Simulation summary

* rutile GeO2 (P42/mnm), Ir substituting for Ge, 1 in 8: DFT-LDA (remark: doubtful: it includes the strain energy of another functional's geometry) substitution energy 3.2 eV
* rhombohedral bismuth ferrite, substitutional manganese on the bismuth site (Mn_Bi), 1 out of 6: hybrid DFT (HSE06) (remark: doubtful: it includes the strain energy of another functional's geometry) substitution energy 0.0 eV
* monoclinic Li5AuO4 (C2/m, No. 12), substitutional phosphorus on the oxygen site (P_O), 1 out of 16: DFT (PBEsol) substitution energy 5.2 eV
* monoclinic ordered Ba0.5Sr0.25Ca0.25Se (P2/m, No. 10), substitutional arsenic on the selenium site (As_Se) (next to 3 Ba, 2 Ca and 1 Sr), 1 out of 24: DFT (r2SCAN) substitution energy 3.0 eV